Calculated properties

InP3N6(103) surface in #122 was studied in DFT (r2SCAN), where its surface energy equals 1.93 J/m2.
Within r2SCAN+rVV10, Ca3ThN3 in Pm-3m is found to have a shear modulus of 71 GPa and a Young's modulus of 176 GPa.
Within DFT (r2SCAN), Ir3Ni2Th in #191 is found to have a mean energy of a set of vacancies of 2.19 eV.
W4OsTe11O48 in #2 was studied in r2SCANh, where its density equals 6.88 g/cm³ and its energy above competing phases equals 28 meV/atom.